DFT (r2SCAN) predicts that monoclinic Si5C3SnGe (space group Cm) (remark: doubtful: the cell and its end members may not have kept one structure) has an energy of mixing from Si5C3Ge2 and Si5C3Sn2 in the Cm structure of 24.60 meV/atom.